Computed values

Ni3N (space group P6322), -1% biaxial strain in the (0001) plane; PET-OMat-S (machine-learned potential); strain energy 1.556 meV/atom; mean in-plane stress (negative in compression) -2.557 GPa